Computed values

When a freestanding sheet of trigonal MoSSe (No. 164) (1 layer) is calculated with SCAN (remark: doubtful), the electron affinity is 3.69 eV.
When SrMg2N2 (P-3m1) is calculated with WC (remark: doubtful: it includes the strain energy of another functional's geometry), the formation energy is -0.82 eV per atom.
We ran r²SCAN on a thin (100)-oriented layer of SnO2 (about 11 Å thick, with Se for the outermost O) and found that its computed band gap is 0.00 eV.
We ran GGA-PBEsol on a (001)-oriented surface of orthorhombic CsBaI3 (No. 62) (10.1 Å film) and found that its ionization energy is 5.58 eV.
When a (110)-oriented surface of vacancy-ordered double perovskite Cs2SnCl6 (11.0 Å film) is calculated with GGA-PBEsol, the mean distance to the nearest neighbour is 2.692 Å, the distance between the film's outermost nuclei is 10.69 Å and the shortest distance between two atoms is 2.421 Å.
We ran GGA-PBEsol on a (010)-oriented surface of orthorhombic MgCdHgTe3 (No. 44) (9.2 Å film) and found that its electron affinity is 4.00 eV.
When trigonal Al5GaN6 (No. 157) is calculated with HSE, the computed band gap is 5.19 eV.
We ran r²SCAN on rhombohedral Ca2N (No. 166) and found that its density of states within about 0.2 eV of the Fermi level is 0.268 states/eV per atom and its mean Fermi velocity is 5.158 10⁵ m/s.
When a substitutional selenium impurity at the nitrogen site (Se_N) (site 2 of 6) in trigonal ordered Sc0.5Al0.5N (No. 156) (1 in 18) is calculated with LDA (remark: doubtful: it includes the strain energy of another functional's geometry), the substitution energy is 3.98 eV.
When a (10-10)-oriented surface of wurtzite InSb (No. 186) (15.9 Å film) is calculated with r²SCAN, the ionization energy is 4.71 eV. Measurements on InSb (F-43m) find an ionisation energy of 4.8 eV (sum of gap and electron affinity).
When a (010)-oriented surface of monoclinic MgCdZn2O4 (No. 8) (5.0 Å film) is calculated with GGA-PBEsol, the mean distance to the nearest neighbour is 1.933 Å, the distance between the film's outermost nuclei is 3.576 Å and the shortest distance between two atoms is 1.862 Å.
When hexagonal Y4Sb2S3 (No. 187) is calculated with GGA-PBEsol (remark: doubtful: differences from other cells or methods may come from unequal k-meshes, smearings or other settings), the bulk modulus is 65 GPa.
We ran revPBE on a (010)-oriented surface of monoclinic ordered Sn0.5Ge0.25Si0.25 (No. 8) (11.0 Å film) and found that its surface energy is 0.39 J/m².
We ran SevenNet-l3i5 (machine-learned potential) on thortveitite-type Sc2Ge2O7 and found that its volume is 12.9 Å³ per atom.
We ran GGA-PBEsol on a (11-20)-oriented surface of 2H delafossite AgAlO2 (7.2 Å film) and found that its ionization energy is 5.23 eV.
We ran RPBE on a (11-20)-oriented surface of rhombohedral ordered Ga0.5Al0.5P (No. 160) (3.9 Å film) and found that its electron affinity is 3.50 eV.
We ran GGA-PBE on a (100)-oriented surface of orthorhombic HfIrSi2 (No. 31) (4.0 Å film) and found that its mean distance to the nearest neighbour is 2.484 Å, its distance between the film's outermost nuclei is 2.273 Å and its shortest distance between two atoms is 2.400 Å.
When tetragonal Fe2Co3Ga (No. 123) is calculated with GGA-PBEsol, the bulk modulus is 208 GPa.
We ran r²SCAN on the (111) surface of FeCo3 (Pm-3m) (6.0 Å film) and found that its density of states within about 0.2 eV of the Fermi level is 0.961 states/eV per atom, its spin polarisation near the Fermi level is -76.34 % and its largest spin moment on one atom is 3.015 μB.
We ran GGA-PBE on a substitutional lutetium impurity at the zirconium site (Lu_Zr) in trigonal CaZrO3 (No. 156) (under +2% of biaxial strain in the (0001) plane (on the ordered crystal's own axes), 1 in 6) and found that its net spin moment of the cell is 0.999 μB and its largest spin moment on one atom is 0.106 μB.
We ran PET-OMAD-S (machine-learned potential) on a neutral selenium monovacancy (V_Se) in antifluorite Li2Se (48-atom cell, Se-rich) and found that its formation energy is 4.50 eV.
When a freestanding sheet of rhombohedral ReSTe (No. 160) (4 layers) is calculated with GGA-PBEsol, the density of states within about 0.2 eV of the Fermi level is 0.775 states/eV per atom.
We ran PET-OMat-S (machine-learned potential) on a neutral silicon-on-germanium antisite (Si_Ge) in rhombohedral ordered Ge1.5Si1.5N4 (No. 146) (28-atom cell, from the pure elements) and found that its formation energy is -2.46 eV.
We ran GGA-PBE on Fe substituting for Ga (site 1 of 5) in Ga5AlPAs5 (Pm) (1 in 10) and found that its lattice constant a is 6.947 Å, its lattice constant b is 4.009 Å, its lattice constant c is 9.902 Å, its mean distance from the doped site to its 4 nearest neighbours is 2.382 Å and its change in volume per atom is -1.003 %.